Computed values

hydroxylated α-Al₂O₃(0001) surface with 15.3 bridging OH groups per nm², surface O atom (bonded to 2 Al, and to Zr of the adsorbate; accepting an H bond from O; level with the adsorbate-free surface's top heavy atom) beside the adsorbed product of the step O-H* + ZrCp(NMe2)3 → O-Zr(C5H5)(NMe2)2* + HNMe2, coverage 0.73 per nm² by PBEsol ΔSCF on r2SCAN+rVV10 geometries (remark: its lab check passed, but had no case like this; the product may have lower forms) → O 1s binding energy (referenced to the vacuum level of the adsorbate-free surface, calibrated to one measured line) 533.50 eV, O 1s core-level shift with respect to the substrate line -0.84 eV
ZrO₂(1̄11) (monoclinic, hydroxylated, bridging OH at 4.5 nm⁻²), surface O atom (bonded to O and 3 Zr; 2.7 Å below the adsorbate-free surface's top heavy atom) beside reacted XeF2 (split into Xe (with no bond to the surface) and 2 × F (on Zr)), coverage 0.75 per nm² by PBEsol ΔSCF on r2SCAN+rVV10 geometries (remark: its lab check passed, but had no case like this; other products may be lower) → O 1s binding energy (referenced to the vacuum level of the adsorbate-free surface, calibrated to one measured line) 536.87 eV, O 1s core-level shift with respect to the substrate line 2.04 eV
a-SiO₂ functionalized with OH at 4.1 groups/nm², surface O atom (bonded to Si, and to Hf of the adsorbate; accepting an H bond from O; 0.4 Å below the adsorbate-free surface's top heavy atom) beside reacted Hf(NEtMe)4 (turned into C12H33HfN4 (with H from the slab, on O)), coverage 0.69 per nm² by r2SCAN ΔSCF on r2SCAN+rVV10 geometries (remark: its lab check passed, but had no case like this; one small patch, and a learned potential made the glass; the surface is metastable, as it has a lower form; other products may be lower) → O 1s binding energy (referenced to the vacuum level of the adsorbate-free surface, calibrated to one measured line) 536.33 eV, O 1s core-level shift with respect to the substrate line -1.87 eV, initial-state contribution to the O 1s core-level shift relative to the substrate peak -1.25 eV, O 1s final-state shift vs. the substrate line -0.62 eV
HfO₂(1̄11) (monoclinic, hydroxylated, 2.3 terminal OH nm⁻² + 2.3 bridging OH nm⁻²), surface O atom (bonded to H and Hf, and to Hf of the adsorbate; 0.1 Å above the adsorbate-free surface's top heavy atom) beside the adsorbed product of the step O-H* + HfCl4 → O-HfCl3* + HCl, coverage 0.76 per nm² by HSE06 ΔSCF on r2SCAN+rVV10 geometries (remark: its lab check passed, but had no case like this; the product may have lower forms) → O 1s binding energy (referenced to the vacuum level of the adsorbate-free surface, calibrated to one measured line) 537.25 eV, O 1s core-level shift with respect to the substrate line 2.06 eV
hydroxylated wurtzite ZnO(0001) (5.6 bridging OH/nm²), surface O atom (bonded to H and Zn, and to Hf of the adsorbate; donating an H bond to O; 0.5 Å above the adsorbate-free surface's top heavy atom) beside the adsorbed product of the step O-H* + Hf(NMe2)4 → O-Hf(NMe2)3* + HNMe2, coverage 0.92 per nm² by r2SCAN ΔSCF on r2SCAN+rVV10 geometries (remark: its lab check passed, but had no case like this; the slab has an unscreened polarization field; the slab's own field lowers the top's lines by roughly 0.2 eV against the substrate's; the product may have lower forms) → O 1s binding energy (referenced to the vacuum level of the adsorbate-free surface, calibrated to one measured line) 534.33 eV, O 1s core-level shift with respect to the substrate line 1.05 eV, initial-state contribution to the O 1s core-level shift relative to the substrate peak 0.10 eV
bare W(110), O atom (bonded to C, and to 2 W of the surface) of intact adsorbed EtCOOH, coverage 0.88 per nm² by RPBE ΔSCF on r2SCAN+rVV10 geometries (remark: its lab check passed, but had no case like this) → O 1s XPS peak position on a Fermi-referenced binding-energy scale calibrated with one measured line 531.60 eV
(110) surface of molybdenum with a 2×1 superstructure of oxygen in threefold hollows at half-monolayer coverage, O atom (bonded to C, and to Mo of the surface) of intact adsorbed tricarbonyl(2,3-dimethylbutadiene)ruthenium, coverage 0.89 per nm² by RPBE ΔSCF on r2SCAN+rVV10 geometries (remark: its lab check passed, but had no case like this; at best metastable, as a reacted form is lower) → O 1s XPS peak position on a Fermi-referenced binding-energy scale calibrated with one measured line 530.74 eV
clean a-InGaZnO₄ slab, surface O atom (bonded to Ga, and to Ta of the adsorbate; 0.4 Å above the adsorbate-free surface's top heavy atom) beside intact adsorbed Ta(NMe2)5, coverage 0.86 per nm² by PBEsol ΔSCF on r2SCAN+rVV10 geometries (remark: its lab check passed, but had no case like this; one small patch, and a learned potential made the glass; partly dissociated, with a bond stretched by over 18%; at best metastable, as a reacted form is lower; a bond of the surface opens) → O 1s binding energy (referenced to the vacuum level of the adsorbate-free surface, calibrated to one measured line) 535.97 eV, O 1s core-level shift with respect to the substrate line -0.11 eV
bare Pt(111), O atom (in Cl2MoO; bonded to Mo) of the adsorbed product of the step MoO2Cl2 → MoOCl2* + O*, coverage 0.94 per nm² by r2SCAN ΔSCF on r2SCAN+rVV10 geometries (remark: its lab check passed, but had no case like this; the program warned about the relaxation's electronic state; the product may have lower forms) → O 1s XPS peak position on a Fermi-referenced binding-energy scale calibrated with one measured line 530.11 eV
Si(100)-(2×1), with one H on each dimer atom, O atom (in C2HF3O2; bonded to C, and to Si of the surface) of reacted CF3COOH (inserted into a surface Si-Si bond), coverage 0.85 per nm² by HSE06 ΔSCF on r2SCAN+rVV10 geometries (remark: other products may be lower) → O 1s binding energy (referenced to the vacuum level of the adsorbate-free surface, calibrated to one measured line) 536.72 eV
bare Ru(0001) slab, O atom (bonded to H and C) of intact adsorbed HCOOH, coverage 0.99 per nm² by r2SCAN ΔSCF on r2SCAN+rVV10 geometries (remark: at best metastable, as a reacted form is lower) → O 1s XPS peak position on a Fermi-referenced binding-energy scale calibrated with one measured line 533.26 eV
bare Ir(111) slab, O atom (bonded to 3 Ir of the surface) of reacted N2O (split into N2 (on Ir) and O (on Ir)), coverage 0.98 per nm² by r2SCAN ΔSCF on r2SCAN+rVV10 geometries (remark: other products may be lower) → O 1s XPS peak position on a Fermi-referenced binding-energy scale calibrated with one measured line 530.13 eV